Computed values

At the ωB97X-D3(BJ) level, the gas-phase Nb(CH3)F4···Al(CH3)3 adduct formed prior to ligand exchange to Nb(CH3)2F3 and Al(CH3)2F (total electron spin 0) shows a d(Nb–F) for the bond broken by the reaction of 1.95 angstrom, a Nb-F Mayer bond order (bond broken by the reaction) of 0.62, a d(Al–C) for the bond broken by the reaction of 1.98 angstrom, an Al-C Mayer bond order (bond broken by the reaction) of 1.02, a Nb-C internuclear distance for the bond formed in going from reactants to products of 3.71 angstrom and a Nb-C Mayer bond order (bond formed by the reaction) of 0.04.